DFT-PBEsol gives InCuGeS<sub>4</sub> [I-4] (remark: doubtful) a mean high-frequency relative permittivity of 7.889, a mean κ<sub>lat</sub> (T = 300 K) of 7.156 W/mK, a lattice thermal conductivity perpendicular to the c axis at room temperature of 6.181 W/mK, a phonon thermal conductivity along the c-axis at room temperature of 9.104 W/mK, a mean κ<sub>lat</sub> of the monoisotopic crystal at room temperature of 7.237 W/mK and a long-wavelength refractive index n<sub>∞</sub> averaged over polarisation directions of 2.809.
DFT-PBEsol predicts that ZrNa<sub>2</sub>K<sub>2</sub>Se<sub>4</sub> [C2/m] (remark: doubtful) has a mean high-frequency relative permittivity of 5.860 and a long-wavelength refractive index n<sub>∞</sub> averaged over polarisation directions of 2.421.
DFT-PBEsol gives Ag2AlGaS2Te2 [P1] (remark: doubtful) a mean high-frequency relative permittivity of 8.869 and a long-wavelength refractive index n<sub>∞</sub> averaged over polarisation directions of 2.978.
AK13 gives Li2Be2PAs [P4mm] a mean high-frequency relative permittivity of 7.224 and a long-wavelength refractive index n<sub>∞</sub> averaged over polarisation directions of 2.688.
DFT-PBEsol predicts that ordered Al<sub>0.25</sub>Ga<sub>0.75</sub>O [P1] has a mean high-frequency relative permittivity of 4.333 and a long-wavelength refractive index n<sub>∞</sub> averaged over polarisation directions of 2.082.
DFT-r2SCAN gives MgGa2Te4 [I-4] a mean high-frequency relative permittivity of 7.571 and a long-wavelength refractive index n<sub>∞</sub> averaged over polarisation directions of 2.752.
HLE16 predicts that LuFrS<sub>2</sub> [P6<sub>3</sub>/mmc] has a mean high-frequency relative permittivity of 4.066, a long-wavelength refractive index n<sub>∞</sub> averaged over polarisation directions of 2.017 and an optical birefringence (extraordinary minus ordinary) of -0.078.
AK13 predicts that In<sub>2</sub>Li<sub>2</sub>Se<sub>3</sub>Te [C2] has a mean high-frequency relative permittivity of 4.914 and a long-wavelength refractive index n<sub>∞</sub> averaged over polarisation directions of 2.217.
DFT (LDA) gives TlPbCsCl<sub>6</sub> [P312] a mean high-frequency relative permittivity of 3.062 and a long-wavelength refractive index n<sub>∞</sub> averaged over polarisation directions of 1.750.
DFT-PBEsol gives B<sub>6</sub>Sb<sub>5</sub>P [P31m] (+3% [11-20]/[0001] shear strain) (remark: doubtful) a mean high-frequency relative permittivity of 11.23 and a long-wavelength refractive index n<sub>∞</sub> averaged over polarisation directions of 3.351.
DFT (LDA) gives CaCl<sub>2</sub> [Fm-3m] a mean high-frequency relative permittivity of 3.277, a long-wavelength refractive index n<sub>∞</sub> averaged over polarisation directions of 1.810 and an optical birefringence (extraordinary minus ordinary) of 0.000. As measured, CaCl2 (hydrophilite, Pnnm) has a refractive index of 1.605 (at 589 nm).
AM05 predicts that Ca2CdO3 [Immm] (remark: doubtful) has a mean high-frequency relative permittivity of 4.868 and a long-wavelength refractive index n<sub>∞</sub> averaged over polarisation directions of 2.206.
DFT-PBEsol predicts that Na3AlAs2 [Ibam] (remark: doubtful) has a mean high-frequency relative permittivity of 7.778 and a long-wavelength refractive index n<sub>∞</sub> averaged over polarisation directions of 2.789.
DFT-PBEsol gives Be2HgZnTe4 [#156] (remark: doubtful) a mean high-frequency relative permittivity of 9.309 and a long-wavelength refractive index n<sub>∞</sub> averaged over polarisation directions of 3.051.
DFT-r2SCAN gives ordered Mg<sub>0.75</sub>Zn<sub>0.25</sub>Se [Amm2] a mean high-frequency relative permittivity of 4.506 and a long-wavelength refractive index n<sub>∞</sub> averaged over polarisation directions of 2.123.
DFT-PBEsol gives GaAlY<sub>2</sub>O<sub>4</sub>S<sub>2</sub> [I4mm] a mean high-frequency relative permittivity of 4.880, a long-wavelength refractive index n<sub>∞</sub> averaged over polarisation directions of 2.209 and an optical birefringence (extraordinary minus ordinary) of 0.042.
DFT-PBEsol predicts that MgIn2Te4 [P-42m] (remark: doubtful) has a mean high-frequency relative permittivity of 9.461, a mean κ<sub>lat</sub> (T = 300 K) of 2.690 W/mK, a lattice thermal conductivity perpendicular to the c axis at room temperature of 3.109 W/mK, a phonon thermal conductivity along the c-axis at room temperature of 1.852 W/mK, a mean κ<sub>lat</sub> of the monoisotopic crystal at room temperature of 2.723 W/mK and a long-wavelength refractive index n<sub>∞</sub> averaged over polarisation directions of 3.076.
DFT-r2SCAN predicts that ZrZnF<sub>6</sub> [R-3] has a mean high-frequency relative permittivity of 2.118, a long-wavelength refractive index n<sub>∞</sub> averaged over polarisation directions of 1.455 and an optical birefringence (extraordinary minus ordinary) of 0.000.
DFT-r2SCAN predicts that Bi<sub>2</sub>AuAgO<sub>4</sub> [C2/m] has a mean high-frequency relative permittivity of 5.956 and a long-wavelength refractive index n<sub>∞</sub> averaged over polarisation directions of 2.441.
AM05 gives HfCs<sub>2</sub>Cl<sub>4</sub>Br<sub>2</sub> [C2/m] a mean high-frequency relative permittivity of 3.103 and a long-wavelength refractive index n<sub>∞</sub> averaged over polarisation directions of 1.762.
DFT-r2SCAN gives ordered In<sub>0.25</sub>Ga<sub>0.75</sub>P [P3m1] ((10-10)-plane biaxial strain: -3.6%) (remark: doubtful) a mean high-frequency relative permittivity of 9.181 and a long-wavelength refractive index n<sub>∞</sub> averaged over polarisation directions of 3.030.
DFT-PBEsol predicts that ordered AlAs<sub>0.75</sub>Sb<sub>0.25</sub> [Pmm2] (remark: doubtful) has a mean high-frequency relative permittivity of 10.37, a mean κ<sub>lat</sub> (T = 300 K) of 36.17 W/mK, a mean κ<sub>lat</sub> of the monoisotopic crystal at room temperature of 36.54 W/mK and a long-wavelength refractive index n<sub>∞</sub> averaged over polarisation directions of 3.220.
DFT-r2SCAN predicts that InBiO<sub>3</sub> [R3c] has a mean high-frequency relative permittivity of 5.329, a long-wavelength refractive index n<sub>∞</sub> averaged over polarisation directions of 2.308 and an optical birefringence (extraordinary minus ordinary) of -0.079.
DFT-PBEsol predicts that LaLi<sub>2</sub>CsI<sub>6</sub> [R3] has a mean high-frequency relative permittivity of 4.129, a long-wavelength refractive index n<sub>∞</sub> averaged over polarisation directions of 2.032 and an optical birefringence (extraordinary minus ordinary) of -0.024.